Calculated properties

* NaTl2CeI6 (R3): r2SCAN+U formation enthalpy -1.3 eV per atom
* Gd4O4Se3 (Amm2): r2SCAN formation enthalpy -3.0 eV per atom
* Li<sub>3</sub>Tm<sub>3</sub>ZrSe<sub>8</sub> (R-3m): r2SCAN formation enthalpy -1.9 eV per atom
* Sc<sub>4</sub>NiPt<sub>2</sub>Ag (R-3m): r2SCAN formation enthalpy -0.9 eV per atom